At the r²SCAN+rVV10 level, a (101) slab of W₄VNb₅ in P4/mmm (12.5 Å thick film) shows a work function Φ of 3.92 eV.

At the r²SCAN level, a (001) slab of WTi₄ in P2₁/m (20.7 Å thick film) shows a mean nearest-neighbor separation of 2.635 Å, a film thickness (nucleus to nucleus) of 19.62 Å and a shortest interatomic distance of 2.513 Å.

At the PBEsol level, Oᵢ⁰ in CrAs₂ in Pnn2 (36-atom supercell, As-rich conditions) shows a formation enthalpy of -0.69 eV.

At the PBEsol level, V_Al⁰ (site 1 of 6) in Al₃W in C2/m (32-atom supercell, W-rich conditions) shows a formation enthalpy of 2.25 eV.

At the HSE06 level, Ni_Pd in Al₃PdRh₂ in P4/mmm (1/4 substitution) (remark: doubtful: it includes the strain energy of another functional's geometry) shows a ΔE_sub of 0.79 eV.

At the PBEsol level, Ca₄Sb₂N in I4/mmm (remark: without LO-TO splitting) shows a top zone-centre optical mode of 392 cm^-1.

According to HSE06, ScBiSe3 in P21/m has a V/N of 28.7 Å³/atom.

At the PET-OMat-S (machine-learned potential) level, Sn₅Co₂LuLa₃ in Cm shows a G_H of 29.75 GPa, an E_Hill of 77.48 GPa, a highest zone-center phonon frequency of the computed cell of 209.9 cm^-1, a mixing enthalpy with respect to C2/m Lu₄Co₂Sn₅ and C2/m La₄Co₂Sn₅ of 14.21 meV per atom, a Poisson's ratio (Voigt–Reuss–Hill average) of 0.302 and an isotropic aggregate V_P of 3.682 km/s.